Calculated properties

Formula, Space group, System, Theory, Result
Y4Au3Cd, P4/mmm, keeping the Y4Au3Zn lattice, DFT-PBEsol, lowest optical-branch frequency at the BZ center (negative for an imaginary mode) 43.59 cm^-1
ordered In0.2Al0.8N, Imm2, -, DFT (r2SCAN), lowest optical-branch frequency at the BZ center (negative for an imaginary mode) 127.6 cm^-1; mean κ_lat (T = 300 K) 83.11 W m⁻¹ K⁻¹; isotropic average of the lattice thermal conductivity tensor at 300 K in the absence of isotopic disorder 83.41 W m⁻¹ K⁻¹